Computed values

Calculations on thermal ALD of Rh on Rh(111) from Rh(MeCp)(chd), then O₃, then H₂ (doses: 10 Pa for 2 s then 100 Pa for 10 s then 100 Pa for 10 s, with 5 s purges, chd: 1,3-cyclohexadiene) with a mean-field microkinetic model on optB88-vdW//rev-vdW-DF2 (worse than guessing on published processes) (remark: this model missed its lab check; the model has no sink for the precursor's carbon, so any that stays limits growth; self-limited growth) yield a net Rh growth per cycle (200 °C) of 3.1 atoms/nm², a net Rh growth per cycle (300 °C) of 2.2 atoms/nm² and a net Rh growth per cycle (400 °C) of 1.8 atoms/nm².